Simulation summary

BaP3 (#14) was studied in DFT (PBEsol), where its hole eff. mass (directional harmonic avg.) equals 0.676 m_e and its median of the energy distribution of optical transitions equals 3.630 eV.
Within EAM (force field), Co2NiCu (P4mm) (remark: without LO-TO splitting) is found to have an ω_max(Γ) of 310 cm^-1.
Within r2SCAN meta-GGA, WTiIr2O8 (Cmm2) is found to have a volume per atom of 11.0 Å³ per atom.
Li4Au3Sb (#139) was studied in HSE12s, where its volume per atom equals 16.1 Å³ per atom.